Calculated properties

PBEsol predicts that a (110)-oriented surface of Fe2CoPd [P4/mmm] (thickness t = 5.7 Å) (remark: doubtful) has a spin polarization near the Fermi level of -60.33 %. PBE gives a (0001) slab of Pt2Rh (~14 Å thick ({111} of the parent cubic lattice), outermost Pt replaced by Ni) a spin polarization near the Fermi level of -24.57 %. LDA gives the (111) surface of L12 PtNi3 [Pm-3m] (6.3 Å film) a spin polarization near the Fermi level of -68.45 % and a largest on-site spin moment of 0.769 Bohr magnetons. PBEsol gives palladium-site cobalt in PdNi2 [P-3m1] (x_Co = 25%) a spin polarization near the Fermi level of -66.33 %. PBEsol gives the (110) surface of MnFe2Ni3 [Pmmm] (8.1 Å film) a spin polarization near the Fermi level of -33.11 % and a largest on-site spin moment of 3.551 Bohr magnetons. PBE gives Fe5Ni [Cmmm] a spin polarization near the Fermi level of -59.04 %, a largest on-site spin moment of 2.684 Bohr magnetons, a G_VRH of 72.78 GPa, a Hill Young's modulus EH of 192.2 GPa, a Hill-averaged Poisson ratio of 0.320 and a longitudinal wave speed cL in a polycrystal of 5.866 km/s. PBE gives a (110) slab of FeRh (ca. 11 Å thick, outermost iron exchanged for indium) a spin polarization near the Fermi level of -49.34 % and a largest on-site spin moment of 3.202 Bohr magnetons. PBE gives In2MnFeO6 [P-6m2] a spin polarization near the Fermi level of -9.84 % and a largest on-site spin moment of 3.942 Bohr magnetons.